When YNaAs2O7 (space group C2) is calculated with DFT-r2SCAN, the density is 3.917 g/cm³, the mean distance to the nearest neighbour is 1.785 Å, the lattice constant a is 7.123 Å, the lattice constant b is 9.165 Å, the lattice constant c is 4.966 Å and the β of the conventional cell is 102.1 °.

We ran DFT-HSE06 on the lanthanum scandium indium nitride LaSc3InN5 (space group Imm2) and found that its density is 5.823 g/cm³, its mean distance to the nearest neighbour is 2.236 Å, its lattice constant a is 3.320 Å, its lattice constant b is 4.585 Å, its lattice constant c is 17.18 Å and its mean distance from the La site to its 6 nearest neighbours is 2.505 Å.